{"formula": "the reaction Al(iPr-amd)* → Al* + iPr-amd* on Al-terminated NiAl(100)", "case": "iPr-amd: N,N'-diisopropylacetamidinate", "xc": "harmonic transition-state theory on optB88-vdW//rev-vdW-DF2", "remark": "the same calculation in rev-vdW-DF2 missed its lab check on barriers", "log10 of the forward rate constant in s⁻¹ (200 °C)": 6.1, "log10 of the forward rate constant in s⁻¹ (300 °C)": 7.4, "log10 of the forward rate constant in s⁻¹ (400 °C)": 8.3, "log10 of the backward rate constant in s⁻¹ (300 °C, per site at unit coverages)": 0.8}
{"formula": "(0001)-oriented β-Si3N4 with surface concentrations of 6.0 × 10¹⁴ OH/cm² and 6.0 × 10¹⁴ NH/cm²", "case": "surface O atom (bonded to Si; accepting 3 H bonds from N; level with the adsorbate-free surface's top heavy atom) beside reacted Ta(NtBu)(NEt2)3 (turned into C16H40N4Ta (with H from the slab, with no bond to the surface)), θ = 0.67 nm⁻²", "xc": "PBEsol ΔSCF on r²SCAN+rVV10 geometries", "remark": "its lab check passed, but had no case like this; the surface is metastable, as it has a lower form; other products may be lower", "core-level O 1s binding energy (from the vacuum level of the adsorbate-free surface, calibrated to one measured line) [eV]": 535.21}
{"formula": "wurtzite ZnO with Ca on 25% of the cation sites", "case": "(0001) film at -2% biaxial strain, one quasi-random Zn36Ca12O48 cell", "xc": "GGA-PBEsol", "remark": "not checked against measurements", "longitudinal sound speed along c at open circuit [km/s]": 6.17}
{"formula": "NiCl2* → NiCl* + Cl* on I-precovered Ni/Si-terminated NiSi(111) (5.2 I/nm²)", "case": "A = 1.16 nm²", "xc": "optB88-vdW//rev-vdW-DF2", "remark": "the same calculation in rev-vdW-DF2 missed its lab check on clean surfaces' barriers; the layer rearranges into a higher form than its reference, and a lower one may exist; it may split as it lands; the barrier may be too high, as the path starts above the reactants' lowest state; the saddle has no imaginary mode on a rigid slab; the saddle is mainly another motion than the bond's breaking", "activation barrier from the adsorbed reactant [eV]": 0.44}
{"formula": "MgO", "sg": "Fm-3m", "case": "N on O's site, net spin 2 μB at charge +1 and 1 μB at charge 0", "xc": "DD-r²SCAN", "mass-weighted displacement ΔQ between the charge states (+1/0) [amu^½ Å]": 1.46, "largest displacement of an atom between the charge states (+1/0) [Å]": 0.12}
{"formula": "amorphous Ga-Zn-O with Ga:Zn = 1:1", "case": "Ga atom (bonded to 4 O; 3.99 Å from the defect) at an O vacancy holding one H (charge +1; as H on metal; the missing O was bonded to 3 Ga; nearest metals Ga at 1.9 Å, Ga at 2.4 Å, Ga at 2.8 Å, Zn at 2.9 Å and Zn at 3.4 Å)", "xc": "HSE06 on r²SCAN geometries", "remark": "such values missed their lab check; a learned potential made the glass", "quadrupole coupling C_Q of ⁷¹Ga [MHz]": 15.8}
{"formula": "H interstitial in low-density amorphous InGaZnO4 (5.53 g/cm³)", "case": "N = 168 atoms, sample 8", "xc": "HISS + transition-state theory with r²SCAN prefactors", "remark": "a learned potential made the glass; the activation energy is too high, to judge by measurements", "log10 of the defect's diffusivity in cm²/s (charge +1, at 100 °C)": -21.6, "log10 of the defect's diffusivity in cm²/s (charge +1, at 200 °C)": -17.2}
{"formula": "polar o-ZrO2 co-doped on the cation sublattice with Ca (6.25%) and Nb (12.5%)", "case": "cell relaxed to zero stress, single Zr26Nb4Ca2O64 SQS, all units switched together via the tetragonal structure", "xc": "HSE06 on r²SCAN+rVV10 geometries", "theoretical band gap (at the transition state) [eV]": 4.6}